First-principles data

rev-vdW-DF2 on r2SCAN+rVV10 geometries gives a single Na atom on free-standing graphene with a V_C monovacancy, 6% biaxial tensile strain (remark: the same calculation in r2SCAN+rVV10 missed its lab check) an adsorption energy at the most stable site, relative to the isolated atom (positive = bound) of 2.54 eV and a ΔE at the most stable site, relative to an adatom on the defect-free sheet of -1.28 eV.
HSE06+rVV10 on r2SCAN+rVV10 geometries gives lone V adatom on a suspended 1H-MoS2 sheet, one layer thick, with a 21.8° tilt boundary of pentagons and heptagons with Mo-Mo bonds (remark: the same calculation in r2SCAN+rVV10 missed its lab check) an adsorption energy at the most stable site, relative to the isolated atom (positive = bound) of 4.98 eV, a transition-state energy relative to the isolated atom, for passage through the sheet of -4.13 eV, a ΔE at the most stable site, relative to an adatom on the defect-free sheet of -2.97 eV and a relative energy of the pass-through transition state (zero: adatom on pristine sheet) of -2.13 eV.